{"formula": "La2Au4Zn2AlGa", "sg": "C222", "case": "+5.4% [100]/[010] shear strain", "xc": "HSE06 hybrid DFT", "remark": "doubtful: the k-mesh, or the interpolation on it, may be too coarse", "density of states within about 0.2 eV of the Fermi energy [states/eV per atom]": 0.543}
{"formula": "Ta2VSiC4", "sg": "P3m1", "xc": "r2SCAN meta-GGA", "density of states within about 0.2 eV of the Fermi energy [states/eV per atom]": 0.294, "isotropic shear modulus μ (Hill approximation) [GPa]": 91.09, "Hill-averaged Young's modulus [GPa]": 239.6, "elastic constant C11 [GPa]": 365.4, "elastic constant C12 [GPa]": 130.0, "elastic constant C13 [GPa]": 148.6}
{"formula": "Mg2Zr2Mn", "sg": "I4/mmm", "case": "uniaxial strain ∥ [110]: -3%", "xc": "DFT (PBEsol)", "density of states within about 0.2 eV of the Fermi energy [states/eV per atom]": 0.769, "strain-induced change in total energy [meV atom⁻¹]": 1.207, "σ_uniaxial (tensile > 0) [GPa]": -0.617}
{"formula": "MoSiO2", "sg": "P3m1", "case": "under 2 GPa pressure", "xc": "MS-PBEl", "density of states within about 0.2 eV of the Fermi energy [states/eV per atom]": 0.297, "mean Fermi velocity ⟨vF⟩ [10⁵ m/s]": 5.879}
{"formula": "Pt7Pd2", "sg": "P-62m", "xc": "DFT-LDA", "density of states within about 0.2 eV of the Fermi energy [states/eV per atom]": 1.877}
{"formula": "ErAgSi", "sg": "P-62m", "xc": "DFT (PBEsol)", "density of states within about 0.2 eV of the Fermi energy [states/eV per atom]": 2.519, "spin polarization around the Fermi energy [%]": -86.20, "maximum atom-resolved spin moment [μ_B]": 2.570}
{"formula": "Zr3B4", "sg": "Immm", "xc": "SOGGA11", "density of states within about 0.2 eV of the Fermi energy [states/eV per atom]": 0.493}
{"formula": "Bi-IV", "case": "biaxially strained by -0.75% in the (010) plane", "xc": "HSE06 hybrid DFT", "density of states within about 0.2 eV of the Fermi energy [states/eV per atom]": 0.438, "strain-induced change in total energy [meV atom⁻¹]": 0.931, "average in-plane normal stress (+ tensile, − compressive) [GPa]": -0.620}
{"formula": "Ca2IrNi3P4", "sg": "P-4m2", "case": "at 4 GPa", "xc": "HSE06 hybrid DFT", "remark": "doubtful: the cell isn't fully relaxed", "density of states within about 0.2 eV of the Fermi energy [states/eV per atom]": 0.384}
{"formula": "Fe4NiGa2", "sg": "R-3m", "case": "-0.75% biaxial strain in the (0001) plane", "xc": "optB88-vdW", "density of states within about 0.2 eV of the Fermi energy [states/eV per atom]": 0.440, "spin polarization around the Fermi energy [%]": 13.09, "maximum atom-resolved spin moment [μ_B]": 2.161}
{"formula": "NbZn2Co", "sg": "P4/mmm", "xc": "vdW-DF-cx", "density of states within about 0.2 eV of the Fermi energy [states/eV per atom]": 0.815, "mean Fermi velocity ⟨vF⟩ [10⁵ m/s]": 3.793}
{"formula": "GePoTe", "sg": "P21/m", "xc": "rMS-RPBEl", "remark": "doubtful", "density of states within about 0.2 eV of the Fermi energy [states/eV per atom]": 0.397}
{"formula": "Zr2PtPdGa2", "sg": "P-6m2", "xc": "DFT-LDA", "density of states within about 0.2 eV of the Fermi energy [states/eV per atom]": 0.568}
{"formula": "In2Cu3SnSb3", "sg": "Cm", "case": "uniaxially strained by +3% along [010], zero transverse strain", "xc": "DFT (PBEsol)", "remark": "doubtful", "density of states within about 0.2 eV of the Fermi energy [states/eV per atom]": 0.463, "strain-induced change in total energy [meV atom⁻¹]": 4.855}
{"formula": "AgNi3In", "sg": "P-1", "xc": "r2SCAN meta-GGA", "remark": "doubtful", "density of states within about 0.2 eV of the Fermi energy [states/eV per atom]": 0.748}
{"formula": "Co3IrN", "sg": "Pm-3m", "xc": "HSE06 hybrid DFT", "density of states within about 0.2 eV of the Fermi energy [states/eV per atom]": 0.252, "spin polarization around the Fermi energy [%]": -69.99, "maximum atom-resolved spin moment [μ_B]": 1.961}
{"formula": "CrIr3", "sg": "P63/mmc", "case": "uniaxial strain ∥ [0001]: +2.25%", "xc": "MVS", "density of states within about 0.2 eV of the Fermi energy [states/eV per atom]": 0.812, "spin polarization around the Fermi energy [%]": 28.36, "maximum atom-resolved spin moment [μ_B]": 2.414}
{"formula": "WAu4", "sg": "I4/m", "xc": "DFT-LDA", "remark": "doubtful: the average over energy may be far from the value at the Fermi level itself, and can even change the other way", "density of states within about 0.2 eV of the Fermi energy [states/eV per atom]": 0.979}
{"formula": "PtTaNbTe6", "sg": "Cm", "case": "biaxially strained by +1.5% in the (001) plane", "xc": "r2SCAN+rVV10", "density of states within about 0.2 eV of the Fermi energy [states/eV per atom]": 0.248, "strain-induced change in total energy [meV atom⁻¹]": 2.653, "average in-plane normal stress (+ tensile, − compressive) [GPa]": 1.020}
{"formula": "Zr2RuGe2", "sg": "P4/mbm", "case": "-0.5% uniaxial strain along [110]", "xc": "HSEsol", "density of states within about 0.2 eV of the Fermi energy [states/eV per atom]": 0.226, "strain-induced change in total energy [meV atom⁻¹]": 0.413, "σ_uniaxial (tensile > 0) [GPa]": -1.529}
{"formula": "LiTmSe2", "sg": "R-3m", "xc": "DFT (PBEsol)", "density of states within about 0.2 eV of the Fermi energy [states/eV per atom]": 2.308, "mean Fermi velocity ⟨vF⟩ [10⁵ m/s]": 0.655, "spin polarization around the Fermi energy [%]": -89.38, "maximum atom-resolved spin moment [μ_B]": 1.570}
{"formula": "TiPt2S2Se4", "sg": "P3m1", "case": "at 0.5 GPa", "xc": "GFN1-xTB (tight binding)", "remark": "doubtful: it relaxed to a cell whose proportions differ from the given one's by over 8%", "density of states within about 0.2 eV of the Fermi energy [states/eV per atom]": 1.181}
{"formula": "Ti4IrNi3", "sg": "R-3m", "case": "-1.6% biaxial strain in the (0001) plane", "xc": "HSE03", "density of states within about 0.2 eV of the Fermi energy [states/eV per atom]": 0.821, "strain-induced change in total energy [meV atom⁻¹]": 4.128, "average in-plane normal stress (+ tensile, − compressive) [GPa]": -3.352}
{"formula": "La2PdPtGe2N2", "sg": "P-4m2", "case": "uniaxial strain ∥ [110]: +1.6%", "xc": "LAK", "density of states within about 0.2 eV of the Fermi energy [states/eV per atom]": 0.385}
{"formula": "Sc2InTe", "sg": "P63/mmc", "case": "in the unit cell of Sc2InSe", "xc": "DFT (PBEsol)", "density of states within about 0.2 eV of the Fermi energy [states/eV per atom]": 0.603, "isotropic shear modulus μ (Hill approximation) [GPa]": 40.41, "Hill-averaged Young's modulus [GPa]": 107.3, "elastic constant C11 [GPa]": 131.1, "elastic constant C12 [GPa]": 77.79, "elastic constant C13 [GPa]": 94.44}
{"formula": "MgZrPd2", "sg": "Cmmm", "xc": "r2SCAN meta-GGA", "density of states within about 0.2 eV of the Fermi energy [states/eV per atom]": 0.619}
{"formula": "Mg2ScAs2", "sg": "P-3m1", "case": "-3% biaxial strain in the (10-10) plane", "xc": "rVV10", "density of states within about 0.2 eV of the Fermi energy [states/eV per atom]": 0.476, "strain-induced change in total energy [meV atom⁻¹]": 12.50, "average in-plane normal stress (+ tensile, − compressive) [GPa]": -3.078}
{"formula": "Hf2Co3NiSi4", "sg": "C222", "xc": "PBEsol+SOC", "density of states within about 0.2 eV of the Fermi energy [states/eV per atom]": 0.610}
{"formula": "Ca3ZnO", "sg": "Pm-3m", "xc": "BEEF-vdW", "density of states within about 0.2 eV of the Fermi energy [states/eV per atom]": 0.620, "isotropic shear modulus μ (Hill approximation) [GPa]": 30.38, "Hill-averaged Young's modulus [GPa]": 73.94, "elastic constant C11 [GPa]": 71.42, "elastic constant C12 [GPa]": 29.59, "elastic constant C44 [GPa]": 39.02}
{"formula": "Nb3B4", "sg": "Immm", "case": "biaxially strained by +2.4% in the (010) plane", "xc": "vdW-DF", "density of states within about 0.2 eV of the Fermi energy [states/eV per atom]": 0.303}
{"formula": "NiRh2Al3", "sg": "P-3m1", "xc": "WC", "density of states within about 0.2 eV of the Fermi energy [states/eV per atom]": 0.615}
{"formula": "Tl5AuO2Se", "sg": "P4/mmm", "xc": "WC", "density of states within about 0.2 eV of the Fermi energy [states/eV per atom]": 0.238}